{"compound": "bare tungsten(110)", "system": "reaction [C2H3O2]* + Mo(MeCp)(CO)2(NO) → [C2H3O2]Mo(MeCp)(CO)(NO)* + CO (Mo(MeCp)(CO)2(NO) = dicarbonyl(methylcyclopentadienyl)(nitrosyl)molybdenum) at a full inhibitor layer of acetic acid (bound by AcOH → C2H3O2* + ½ H2; 7.4 per nm²), in-plane cell area 1.48 nm²", "method": "optB88-vdW//r²SCAN+rVV10", "remark": "not checked against measurements", "ΔE_r for forming the adsorbed products from the non-interacting reactants [eV]": 0.69, "E(separated products) − E(separated reactants) [eV]": 0.71}